Simulation summary

W substituting for Al at the Σ11 (113)[1-10] symmetric tilt grain boundary in L12 Al3Sc (0.9 solute atoms per nm²) was studied in GGA-PBEsol (remark: not checked against measurements), where its segregation energy at the most favorable site relative to the corresponding bulk Al3Sc site, negative if segregating equals -0.11 eV.